Calculated properties

Q: What does transition-state theory on RPBE//r²SCAN+rVV10 give for the reaction O-AlH2(NMe3)* + H2O → O-AlH(OH)(NMe3)* + H2 (co-reactant's ligand exchange; following O-H* + AlH3(NMe3) → O-AlH2(NMe3)* + H2; the grafted Al is bonded to one O of the surface) on α-cristobalite SiO2(101) with a single-silanol surface concentration of 4.9 × 10¹⁴ cm⁻² (1.63 nm² supercell) (remark: r2SCAN+rVV10 missed its lab check on barriers; a higher saddle may lie on the way)?
A: The log10 of the gas-surface reaction rate per available site (s⁻¹) at a reactant partial pressure of 1 Torr and 100 °C is -3.0, the log10 of the gas-surface reaction rate per available site (s⁻¹) at a reactant partial pressure of 1 Torr and 200 °C is -2.2, the log10 of the gas-surface reaction rate per available site (s⁻¹) at a reactant partial pressure of 1 Torr and 300 °C is -1.7, the log10 of the gas-surface reaction rate per available site (s⁻¹) at a reactant partial pressure of 1 Torr and 400 °C is -1.3, the log10 of the first-order rate constant in s⁻¹ for barrier crossing from the adsorbed state at 100 °C is 3.5 and the log10 of the first-order rate constant in s⁻¹ for barrier crossing from the adsorbed state at 200 °C is 5.2.